Q: What does harmonic transition-state theory on r²SCAN+rVV10//rev-vdW-DF2 give for the reaction Pt(acac)2* → Pt(acac)* + acac* on Si-terminated PtSi(011) (axes b < a < c) (acac: acetylacetonate) (remark: the same calculation in rev-vdW-DF2 missed its lab check on barriers; DFT didn't follow the whole path)?
A: The lg(k_fwd/s⁻¹) at 200 °C is 9.8, the lg(k_fwd/s⁻¹) at 300 °C is 10.1, the lg(k_fwd/s⁻¹) at 400 °C is 10.3, the base-10 logarithm of the per-site reverse rate constant in s⁻¹ at 300 °C and unit coverages is -21.2 and the log10 γ at 300 °C, γ = reaction probability per gas-surface collision is 0.0.

Task: estimate the HSE06 result for Au on Si's site next to N on Si's site in diamond cubic Si (space group Fd-3m) (charge +1, spin 1/2, about C1 symmetry).
Answer: total net spin on gold atoms 0.19 electrons, total net spin on nitrogen atoms 0.01 electrons and total net spin on silicon atoms 0.81 electrons

Q: What does rev-vdW-DF2 give for breakdown of C2H5 already adsorbed on ruthenium (10-11) into CH3* and CH2* (remark: not checked against measurements)?
A: The surface reaction energy ΔE, each adsorbate in its own cell is -0.52 eV.

Q: What does scalar-relativistic r²SCAN give for the silicon–zirconium neutral-atom pair in isolation (lowest electronic state found, spin-unrestricted)?
A: The number of unpaired electrons (n_α − n_β) at r = 0.2 Å is 0.00, the number of unpaired electrons (n_α − n_β) at r = 0.25 Å is 0.00, the number of unpaired electrons (n_α − n_β) at r = 0.3 Å is 0.00, the number of unpaired electrons (n_α − n_β) at r = 0.35 Å is 0.00, the number of unpaired electrons (n_α − n_β) at r = 0.4 Å is 0.00 and the number of unpaired electrons (n_α − n_β) at r = 0.45 Å is 0.00.

Task: estimate the r²SCAN+rVV10 result for polar orthorhombic (Pca21) ZrO2 with Al on 12.5% of the cation sites and Ta on 12.5% of the cation sites (stress-free, one quasi-random Zr24Al4Ta4O64 cell, uniform polarization reversal with the polar and spacer layers swapping roles) (remark: this method missed its lab check; real films switch at far lower fields).
Answer: intrinsic E_c from the steepest slope of the path (forward) 5.0 MV/cm and intrinsic switching field from the maximum slope of the energy path, backward 5.5 MV/cm

Q: What does r²SCAN + Boltzmann transport give for Si-terminated fluorite CoSi2(111) with one adsorbed Cl atom per cell (cut with its top layer 0.77 Å above the next (Co) layer, 147 Å² surface cell) (remark: this method missed its lab check on pure metals)?
A: The 1 - p (0 for a specular surface) is 0.496, the surface-scattering contribution to the resistivity–thickness product per surface, thick-film limit is 9.36 μΩ cm nm, the cross section for diffuse scattering per defect is 26.7 Å² and the Δ(ρd) at 1 defect/nm², relative to the clean surface is 5.04 μΩ cm nm.

Task: estimate the PW6B95-D3(BJ)//ωB97X-D3(BJ) result for the oxidative addition reaction PtCl2(CO) + HCl → PtHCl3(CO) in the gas phase (remark: the same calculation in ωB97M-V missed its lab check on transition metals' reaction enthalpies).
Answer: enthalpy change of the reaction at 298 K 7.4 kJ/mol

Q: What does r²SCAN-D4//ωB97X-D3(BJ) give for the gas-phase ion-pair formation e⁻ + Ta(O)Me3 → Ta(O)Me2⁺ + CH3⁻ + e⁻ (remark: not checked against measurements)?
A: The thermochemical reaction threshold ΔE(0 K) is 10.72 eV.

Q: What does CCSD(T)//ωB97X-D3(BJ) give for H⁻ formation from gaseous GaH(NH2)2 by electron-induced ion-pair dissociation, leaving Ga(NH2)2⁺ (remark: not checked against measurements)?
A: The thermochemical reaction threshold ΔE(0 K) is 9.51 eV.

Q: What does harmonic transition-state theory on RPBE//rev-vdW-DF2 give for CH2CHO* + O* → CHCHO* + OH* on W(110)?
A: The log₁₀(k_1/s⁻¹), forward step, per site with θ = 1 for each adsorbed reactant, T = 200 °C is -1.2, the log₁₀(k_1/s⁻¹), forward step, per site with θ = 1 for each adsorbed reactant, T = 300 °C is 1.2, the log₁₀(k_1/s⁻¹), forward step, per site with θ = 1 for each adsorbed reactant, T = 400 °C is 3.0 and the base-10 logarithm of the per-site reverse rate constant in s⁻¹ at 300 °C and unit coverages is 7.7.

Q: What does ωB97M-V//ωB97X-D3(BJ) give for gaseous Ru(OH) (name: hydroxoruthenium) (remark: not checked against measurements; unsure, as CCSD(T) disagrees; a ground state's spin is unsure)?
A: The adiabatic electron affinity is 0.84 eV.

Q: What does r²SCAN on r²SCAN+rVV10 geometries give for 2H-WSe2 (P63/mmc) with N on 6.25% of the Se sites (2.0×10²¹ cm⁻³) (bulk layered crystal, periodic array of neutral dopants, at the undoped r2SCAN+rVV10 lattice, no spin-orbit coupling) (remark: not checked against measurements; its carriers are neither clearly free nor bound; the valence band edge is ill-defined)?
A: The computed in-gap impurity band centroid above the valence band edge is 0.06 eV, the computed onset of the in-gap impurity band (VBM set to zero) is -0.41 eV, the computed maximum energy of the in-gap impurity band (IB), referenced to E_v is 1.03 eV, the filling fraction of the dopant-induced band in the gap is 50 %, the N contribution to the impurity band in the band gap is 10 % and the projection of the in-gap impurity band onto the atoms adjacent to N is 60 %.